Computed values

Cd₃SSe₂ (#157), Te_{Se} (site 2 of 2), 1 in 12
functional: r2SCAN
substitution energy: 0.45 eV